First-principles data

MgCuGaAl<sub>3</sub>O<sub>8</sub> (R3m, No. 160) was studied in MACE-MPA-0 (machine-learned potential), where its Voigt–Reuss–Hill shear modulus equals 79.27 GPa, its VRH Young's modulus equals 206.2 GPa, its c<sub>11</sub> equals 297.1 GPa, its c<sub>12</sub> equals 113.9 GPa, its c<sub>13</sub> equals 99.48 GPa and its c<sub>33</sub> equals 330.1 GPa.
Ga<sub>2</sub>NP (P-4m2, No. 115) was studied in DFT (PBEsol), where its Voigt–Reuss–Hill shear modulus equals 66.68 GPa, its VRH Young's modulus equals 168.4 GPa, its c<sub>11</sub> equals 220.8 GPa, its c<sub>12</sub> equals 48.90 GPa, its c<sub>13</sub> equals 87.72 GPa and its c<sub>33</sub> equals 174.1 GPa.
InAlSe3 (Cm) was studied in SevenNet-l3i5+D3(BJ) (machine-learned potential), where its Voigt–Reuss–Hill shear modulus equals 19.81 GPa, its VRH Young's modulus equals 52.65 GPa, its Poisson's ratio (Voigt–Reuss–Hill average) equals 0.329, its speed of sound (longitudinal, polycrystalline) equals 3.856 km/s, its polycrystalline transverse sound velocity equals 1.946 km/s and its θ<sub>D</sub> from the mean sound velocity equals 225.1 K.
Experimentally, unstrained MgAl2O4 (Fd-3m) has a Young's modulus of 273 GPa (ceramic). Experimentally, unstrained MgAl2O4 (cubic, Fd-3m) has a shear modulus of 108.5 GPa. Experimentally, unstrained MgAl2O4 (spinel, Fd-3m) has a C11 of 282 GPa (298 K), a C12 of 154 GPa (single crystal, 298 K, adiabatic) and a C44 of 157.58 GPa (single crystal, 298 K). Within DFT (PBEsol), MgAl<sub>2</sub>O<sub>4</sub> (Fd-3m, No. 227) (in the MgRh<sub>2</sub>O<sub>4</sub> lattice) is found to have a Voigt–Reuss–Hill shear modulus of 80.34 GPa, a VRH Young's modulus of 188.8 GPa, a c<sub>11</sub> of 158.1 GPa, a c<sub>12</sub> of 66.16 GPa and a c<sub>44</sub> of 116.7 GPa.
trigonal Hg3 S1 Se1 Te1 (P3m1) was studied in SevenNet-0 (machine-learned potential), where its Voigt–Reuss–Hill shear modulus equals 8.51 GPa, its VRH Young's modulus equals 23.79 GPa, its c<sub>11</sub> equals 50.84 GPa, its c<sub>12</sub> equals 31.64 GPa, its c<sub>13</sub> equals 31.31 GPa and its c<sub>33</sub> equals 62.30 GPa.
Within r2SCAN meta-GGA, CuAu-ordered Ga<sub>2</sub>PAs is found to have a Voigt–Reuss–Hill shear modulus of 56.60 GPa, a VRH Young's modulus of 138.7 GPa, a c<sub>11</sub> of 177.6 GPa, a c<sub>12</sub> of 27.70 GPa and a c<sub>13</sub> of 55.48 GPa.
LaGa<sub>2</sub>N<sub>3</sub> (P-3m1, No. 164) was studied in PET-OMAD-S (machine-learned potential), where its Voigt–Reuss–Hill shear modulus equals 89.73 GPa, its VRH Young's modulus equals 229.7 GPa, its c<sub>11</sub> equals 358.5 GPa, its c<sub>12</sub> equals 192.3 GPa, its c<sub>13</sub> equals -9.32 GPa and its c<sub>33</sub> equals 503.3 GPa.
Within SevenNet-0 (machine-learned potential), CdSnSi<sub>2</sub>O<sub>7</sub> (C2, No. 5) is found to have a Voigt–Reuss–Hill shear modulus of 56.29 GPa, a VRH Young's modulus of 149.3 GPa, a Poisson's ratio (Voigt–Reuss–Hill average) of 0.326, a speed of sound (longitudinal, polycrystalline) of 6.704 km/s, a polycrystalline transverse sound velocity of 3.403 km/s and a θ<sub>D</sub> from the mean sound velocity of 490.6 K.
Within DFT-LDA, trigonal As1 Br1 Cd2 (P3m1) (remark: doubtful: the cell is unstable against strain in DFT) is found to have a Voigt–Reuss–Hill shear modulus of 5.62 GPa, a VRH Young's modulus of 16.03 GPa, a c<sub>11</sub> of 58.86 GPa, a c<sub>12</sub> of 52.73 GPa, a c<sub>13</sub> of 19.38 GPa and a c<sub>33</sub> of 43.56 GPa.
Within PET-OMat-S (machine-learned potential), K<sub>4</sub>SnP<sub>2</sub> (R-3m, No. 166) is found to have a Voigt–Reuss–Hill shear modulus of 7.38 GPa, a VRH Young's modulus of 18.58 GPa, a c<sub>11</sub> of 25.35 GPa, a c<sub>12</sub> of 8.96 GPa, a c<sub>13</sub> of 7.13 GPa and a c<sub>33</sub> of 19.61 GPa.
KLaZr<sub>2</sub>O<sub>6</sub> (Pmm2, No. 25) was studied in MACE-MPA-0+D3(BJ) (machine-learned potential), where its Voigt–Reuss–Hill shear modulus equals 68.89 GPa, its VRH Young's modulus equals 177.9 GPa, its Poisson's ratio (Voigt–Reuss–Hill average) equals 0.292, its speed of sound (longitudinal, polycrystalline) equals 6.685 km/s, its polycrystalline transverse sound velocity equals 3.626 km/s and its θ<sub>D</sub> from the mean sound velocity equals 494.4 K.
In<sub>3</sub>Ga<sub>2</sub>Sb<sub>5</sub> (R3m, No. 160) was studied in MACE-MPA-0 (machine-learned potential), where its Voigt–Reuss–Hill shear modulus equals 19.99 GPa, its VRH Young's modulus equals 52.06 GPa, its c<sub>11</sub> equals 75.88 GPa, its c<sub>12</sub> equals 29.86 GPa, its c<sub>13</sub> equals 24.88 GPa and its c<sub>33</sub> equals 83.93 GPa.